Calculated properties

We ran rev-vdW-DF2 on the reaction H2* → 2 H* on Mo(110) precovered with 1.8 CH2CHCHCH2 per nm² (1.12 nm² cell) (remark: this method missed its lab check on clean surfaces' barriers; the layer has a lower arrangement that the search missed; the clean surface's value is doubtful) and found that its transition-state destabilization relative to the clean surface, both energies referenced to the gas (positive = less stable) is 0.02 eV.

We ran PBEsol + harmonic transition-state theory on rescaled r2SCAN geometries and vibrations on an excess carbon atom in a-Ta4N5 (averaged over the simulated samples, no tunneling contribution) (remark: not checked against measurements; a most stable site has a host atom moved to another place, and a lower one may have been missed; an unconverged hop may be higher; a cell of the glass isn't fully settled; the settled glass's own saddles weren't calculated, which makes the barrier unsure; for H in metallic glasses such barriers are mostly above the measured ones; a learned potential made the glass; may be off by several orders of magnitude) and found that its lg(D/(m²·s⁻¹)) at 25 °C is -70.9, its lg(D/(m²·s⁻¹)) at 100 °C is -58.0 and its lg(D/(m²·s⁻¹)) at 400 °C is -35.2.

We ran r2SCAN on a Ga atom (bonded to 5 O; 2.45 Å from the defect) at an O vacancy holding one H (charge +1; as H on metal; the missing O was bonded to 3 In and 1 Ga; nearest metals In at 2.1 Å, In at 2.1 Å, Ga at 2.4 Å, In at 2.6 Å and In at 3.6 Å) in In-Ga-O in the amorphous phase (In:Ga at. ratio 3:1) (remark: not checked against measurements; a learned potential made the glass; without the cell's charged background, about 0.2 eV higher per unit of positive charge; with the core hole its sign may differ) and found that its initial-state Ga 1s core-level binding energy shift relative to the Ga average in the defect-free film is 0.40 eV and its ΔE_B(Ga 1s, initial state) with respect to the same site in the defect-free cell is 0.27 eV.

We ran r2SCAN on an Os atom occupying a Mg lattice site (Os_Mg) in rock-salt MgO (μ_tot(q = +2) = 2 μB, μ_tot(q = +1) = 1 μB) (remark: this method missed its lab check) and found that its ε(2+/1+) − E_v is 1.82 eV and its E_c − ε(2+/1+) is 3.88 eV.

When Nb segregated at the Σ5 (310)[001] symmetric tilt grain boundary in fcc Cu (solute on the Cu site 2.7 Å away from the interface plane, boundary area of 0.81 nm² per solute atom) is calculated with r2SCAN (remark: this method missed its lab check), the E_seg vs. substitutional solute in bulk Cu (E_seg < 0: segregation favored) is -0.29 eV.

We ran HSE06 on the H–Mg complex (H_i–Mg_C) in diamond (C) (charge +1, spin 1, about C3v symmetry, nucleus: Mg with 1 H at 1.58 Å and 10 C at 1.82 to 2.59 Å, part of the defect, 1.82 Å from the atom with the most spin) (remark: the isotropic part lacks core polarization) and found that its principal value of A(²⁵Mg) with the lowest magnitude is 13.4 MHz, its principal value of A(²⁵Mg) with the second-largest magnitude is 13.4 MHz and its ²⁵Mg principal hyperfine coupling constant of largest magnitude is 23.3 MHz.

When the F–Ba complex (F_i–Ba_Hf) in m-HfO2 (charge -3, on the O site with 3 Hf at 2.04 to 2.14 Å, atom: F with 3 Hf at 2.19 to 2.59 Å, 7 O at 2.32 to 2.81 Å and 1 Ba at 2.54 Å, part of the defect) is calculated with r2SCAN ΔSCF (remark: such values missed their lab check, which had only other elements), the ΔE_B(F 1s) relative to F_O (q = +1) is -2.25 eV, the F 1s initial-state CLS vs. F_O (q = +1) is -2.12 eV and the final-state contribution to the F 1s core-level shift relative to F on the O site in charge state +1 is -0.13 eV.

We ran r2SCAN on P-segregated Ru(0001)/wz-AlN(000-1) coincidence interface, N-terminated (solute at the most compressed of the Ru sites, 0.76 nm² of interface per solute, matching 4:3 surface unit cells, rotated 30°, AlN at 0.5% and 0.5% strain) (remark: not checked against measurements; an idealized interface, with no sites tried inside the AlN) and found that its E_seg vs. substitutional solute in bulk Ru (E_seg < 0: segregation favored) is 0.07 eV.

We ran r2SCAN on Pt diffusing by the vacancy mechanism in V2N (space group P-31m) (at a V lattice site with a paired V vacancy, rich limits bounded by the pure elements or by spontaneously forming vacancies, no competing compounds included) (remark: this method missed its lab check; diffusion in real samples may be far faster) and found that its Q with thermal equilibrium vacancies (V-rich limit) is 4.82 eV and its Q with thermal equilibrium vacancies (N-rich limit) is 3.17 eV.

We ran HSE06 on a Pt atom occupying a Ge lattice site (Pt_Ge) in cristobalite-like GeSe2 (space group I-42d) (remark: a further charge may be stable; a lower state may be missing) and found that its highest stable defect charge state is 1 e.

We ran rev-vdW-DF2 on a bilayer of HfSSe (S-Hf-Se from the bottom) on HfSSe (Se-Hf-S from the bottom) sliding from AcB CbA to AcB AcB stacking (sites labeled bottom to top, uppercase for anions and lowercase for cations) (remark: not checked against measurements) and found that its lattice constant (fixed at the monolayer value) is 3.675 Å.

When rutile TiO2 with 1 Nd for Ti and 1 Ta for Ti in 16 formula units (lowest arrangement found, stress-free, space group Cm, the ideal rutile cell's axes a ≤ b) is calculated with LDA (remark: the same calculation in PBEsol on the r2SCAN+rVV10 structure missed its lab check; the rutile cell is partly reconstructed; the rutile cell can't hold a distortion that may lower it), the ε_∞ along a is 7.06, the ε_∞ (E ∥ b) is 7.06 and the ε_∞ along c is 8.17.

When Ti diffusing by the vacancy mechanism in OsAl (space group Pm-3m) (starting from Ti_Os + V_Os, lowest-energy pair with Ti moved to the Al site) is calculated with optB86b-vdW on r2SCAN geometries (remark: the same calculation in r2SCAN missed its lab check; an upper bound), the diffusion activation energy at constant vacancy concentration is 2.59 eV.

When a P atom occupying an O lattice site (P_O) in monoclinic Ga2O3 (O site in a shell of 3 Ga, mean radius 1.91 Å, charge states +3 and +2 with net moments of 0 μB and 1 μB respectively, the +3 state being metastable) is calculated with HSE06 (remark: it has rearranged away from the named sites; one charge is never the lowest (negative U); from an extrapolated curve; such barriers missed their lab check, and real ones can be far lower), the classical activation energy for electron capture at charge +3, from the CC diagram is 0.12 eV and the ΔE_b for e⁻ capture (Marcus), initial charge state +3 is 0.08 eV.

When the surface reaction SiF3_ads → SiF2_ads + F_ads on single-crystal Ir(100) is calculated with optB88-vdW//rev-vdW-DF2 (remark: not checked against measurements), the reaction energy relative to isolated adsorbed species, without coadsorbate interactions is 0.80 eV.

We ran HSE06 on Ar migration by the interstitial mechanism in wurtzite BeO (space group P63mc) (path: the lowest for long-range travel, charge 0) (remark: not checked against measurements) and found that its activation barrier for hopping is 1.23 eV.

When the H–Hf complex (H_i–Hf_Al) in wurtzite AlN (charge -1, spin 1/2, about C1 symmetry, nucleus: Al with 4 N at 1.88 to 1.90 Å, 3.2 Å from the atom with the most spin) is calculated with DD-PBE0 on HSE06 geometries, the integrated spin magnetization in the atom's Voronoi volume is 0.007 electrons.

When the band of the bend of OH bonded to Si (mixed with the Si-O stretch of OH bonded to Si; motion of the slab's own bonds; 2 modes per cell) at the reacting site before the step Ru(chd)(CO)3 → Ru(chd)(CO)2* + CO (chd = 1,3-cyclohexadiene) on α-cristobalite SiO2(101) surface with 4.9 single silanol groups per nm² (1.6 nm² surface cell) is calculated with rev-vdW-DF2 (remark: not checked against measurements), the infrared intensity I_⊥ (per cell, field perpendicular to the surface plane) is 22 km/mol.

When a single Ti adatom at a B step (with a triangular microfacet) of Pd(111) is calculated with transition-state theory on r2SCAN+rVV10 with PBEsol's prefactor (remark: this method missed its lab check on barriers; the adatom is metastable, as it's lower once it enters or rearranges the surface; the slab's magnetism may be an artefact; the prefactor is assumed, and may be tenfold off), the exchange rate per path for step descent at 25 °C is 1.7e+10 s⁻¹, the exchange rate per path for step descent at 100 °C is 5.1e+10 s⁻¹ and the exchange rate per path for step descent at 250 °C is 1.8e+11 s⁻¹.

We ran rev-vdW-DF2 on XeF2/Al(111), clean surface (coverage 0.91 per nm², reacted: split into Xe (unbound) and 2 × F (on Al), 2 Xe-F bonds opened) (remark: the same calculation in r2SCAN+rVV10 missed its lab check) and found that its adsorption energy with surface reaction, referenced to the gas-phase molecule (exothermic negative) is -6.93 eV.

When aqueous Si–N cleavage of the Si(NH2)3-N(SiH3)2 cluster model of SiN_x with water as the reactant and H3PO4 as the promoter (plus 3 explicit H2O, etchant conc. 1 M, proceeding associatively) is calculated with r2SCAN-D4/SMD//B3LYP-D4 (remark: this method missed its lab check; probably overstates the barrier, as another protonated group would leave first; another of the molecules may react from a side branch more easily; ωB97M-V's Si-N barriers are far below those from measured etch rates), the maximum Gibbs energy rise from the reactants or any minimum to a later transition state at 25 °C is 60.4 kJ/mol and the lg(k/s⁻¹) per bond from Eyring theory at 25 °C and c(etchant) = 1 mol/L is 2.2.

When the etch step *Ga + *NH2 + HF(g) + HF(g) → *Ga-F + HF(g) + NH3(g) (HF turning NH2 into NH3, with a second HF as the proton's relay) on GaN(10-10), with one NH2 on each top Ga and one H on each top N (0.99 nm² cell) is calculated with r2SCAN+rVV10 (remark: the saddle covers only a later part of the step; the saddle covers only part of the step), the Ga-F distance at the transition state (a bond that the reaction forms) is 1.95 Å, the F-H distance at the transition state (a bond that the reaction forms) is 0.97 Å, the N-H distance at the transition state (a bond that the reaction forms) is 1.02 Å, the F-H distance at the TS (shorter of the two bonds cleaved) is 1.44 Å, the transition-state F-H bond length, longer of the two bonds broken is 2.30 Å and the scissile N–Ga bond length in the transition structure is 2.42 Å.

We ran ωB97M-V//r2SCAN+rVV10 with a CCSD(T) cluster correction on the reaction H(g) + NH2* → NH* + H2(g) (abstraction by a radical) at a surface Si atom on 4H-SiC (0001) surface with the remaining sites H-covered (Si-H at a neighbouring site, 0.98 nm² periodic surface cell) (remark: not checked against measurements) and found that its ΔE_ads before reaction (negative if bound) is 0.01 eV, its E(separated products) − E(separated reactants) is 0.43 eV, its energy change from separated reactants to products still adsorbed on the surface is 0.38 eV and its energy required to desorb the gaseous product is 0.05 eV.

When a Ga atom (bonded to 4 O; 2.76 Å from the defect) at an O vacancy (charge +2; the missing O was bonded to 1 In and 2 Ga; nearest metals Ga at 2.2 Å, In at 2.2 Å, Ga at 2.8 Å, Zn at 3.0 Å and In at 3.1 Å) in a-InGaZnO (In:Ga:Zn = 2:3:1) is calculated with r2SCAN (remark: not checked against measurements; a learned potential made the glass; without the cell's charged background, about 0.2 eV higher per unit of positive charge; with the core hole its sign may differ), the initial-state Ga 1s core-level binding energy shift relative to the Ga average in the defect-free film is 0.03 eV and the ΔE_B(Ga 1s, initial state) with respect to the same site in the defect-free cell is -0.10 eV.

We ran r2SCAN on r2SCAN+rVV10 geometries on the reaction B-O + HBr → B-Br + H-O of one molecule with one B-O bond in Si28B6P4O75 glass (a borophosphosilicate with Si, B and P in the atomic proportions 14:3:2) (attack on B in one BO3 unit, breaking a representative 1.38 Å bond to the O that bridges 1 B and 1 P at 142°) (remark: the same calculation in r2SCAN+rVV10 missed its lab check on reaction energies; the glass is a bond-switching model) and found that its overall reaction energy from the free gas molecule and guest-free glass to the product (negative if downhill) is 1.17 eV.

We ran r2SCAN+rVV10 on Mg and Ti co-doped wurtzite GaN (16.7% and 16.7% of cation sites, respectively) ((0001) film, in-plane biaxial strain +2%, a single quasi-random Ga32Mg8Ti8N48 configuration) and found that its ECN(Ga) is 3.9, its average bond length of Ga is 1.964 Å, its ECN(Mg) is 3.9, its average bond length of Mg is 2.077 Å, its ECN(Ti) is 3.9 and its average bond length of Ti is 1.937 Å.

We ran r2SCAN+rVV10 on the band of the rock of CH3 bonded to Si (mixed with the antisymmetric Si-C stretch of CH3 bonded to Si; the lower in wavenumber of 2 such; 2 modes per cell) at the reacting site after the step Si-H* + SiMe3(NMe2) → Si-SiMe3* + HNMe2 on Si(111) slab with a single H atom adsorbed on every top-layer atom (1.2 nm² surface cell) (remark: not checked against measurements; the product may have lower forms) and found that its infrared intensity I_⊥ (per cell, field perpendicular to the surface plane) is 0.0 km/mol.

We ran HSE06 on r2SCAN geometries on a Ga atom (bonded to 4 O; to 5 O without the defect; 2.58 Å from the defect) at interstitial H (charge -1; as H on metal; nearest metals Ga at 1.5 Å, Ga at 2.6 Å, Ga at 2.7 Å, In at 2.8 Å and Ga at 3.1 Å) in In-Ga-O in the amorphous phase (In:Ga at. ratio 1:5) (remark: such values missed their lab check; a learned potential made the glass; usually not the lowest form at this charge; includes a lasting rearrangement of the glass) and found that its ⁷¹Ga NMR quadrupolar coupling parameter C_Q is -15.0 MHz.

We ran r2SCAN+rVV10//rev-vdW-DF2 on an Al-terminated NiAl(100) slab with adsorbed acac (1.49 nm² cell, acac: acetylacetonate) (remark: not checked against measurements) and found that its adsorbate formation energy, averaged over all adsorbates at 0.7/nm², with respect to CH4(g), H2O(g) and H2(g) is 2.18 eV, its adsorbate formation energy, averaged over all adsorbates at 1.3/nm², with respect to CH4(g), H2O(g) and H2(g) is 2.21 eV, its adsorbate formation energy, averaged over all adsorbates at 2.0/nm², with respect to CH4(g), H2O(g) and H2(g) is 2.24 eV, its adsorbate formation energy, averaged over all adsorbates at 2.7/nm², with respect to CH4(g), H2O(g) and H2(g) is 2.26 eV and its adsorbate formation energy, averaged over all adsorbates at 3.3/nm², with respect to CH4(g), H2O(g) and H2(g) is 2.63 eV.

We ran ωB97M-V/SMD//B3LYP-D4 with no outer waters on the uncharged aqueous species [Fe(C2H4NO2)3] (distorted octahedral, sextet, ligand bound by 3 amine N and 3 carboxyl O; ligand, in any protonation state: glycinate) and found that its IAO net charge q(Fe) is 1.87 e, its mean intrinsic atomic orbital charge per glycinate ligand is -0.62 e, its maximum hydrogen IAO charge is 0.346 e and its spin population at the Fe center is 4.30.

We ran PBEsol ΔSCF on r2SCAN geometries on the Si–Mg complex (Si_Ga–Mg_Ga) in zinc-blende GaP (charge 0, atom: Si with 4 P at 2.24 to 2.29 Å, part of the defect) (remark: such values missed their lab check; one k-point can split like atoms by about 0.3 eV; the frozen core may make Si's shifts 10 to 20% too large) and found that its ΔE_B(Si 2p) relative to Si_Ga (q = +1) is -0.32 eV.

When breakdown of (CH3)2NNH2* into N(CH3)2* and NH2* on an Ru(0001) surface carrying a preadsorbed O layer of 9.8 atoms per nm² (supercell area of 1.02 nm²) is calculated with harmonic transition-state theory on optB88-vdW//rev-vdW-DF2 (remark: the same calculation in rev-vdW-DF2 missed its lab check on clean surfaces' barriers; any barrier to entering the layer is left out; may be too fast, as any rise to the separated fragments isn't counted), the log10(reaction probability per collision from the gas) at 300 °C, site blocking by the layer ignored is 0.0.